DFT results

HSE06 hybrid DFT predicts that indium chromium oxide (InCrO2) (C2/m, no. 12) has a largest on-site spin moment of 2.861 Bohr magnetons.